Calculated properties

Ru in Fm3̄m, under [110] uniaxial tensile stress
functional: r²SCAN
remark: past the first instability in r2SCAN
d_min(Ru–Ru) at peak stress (neighbor pairs of the unstrained lattice): 2.66 angstrom
d_max(Ru–Ru) at peak stress over the neighbour pairs of the undeformed lattice: 3.08 angstrom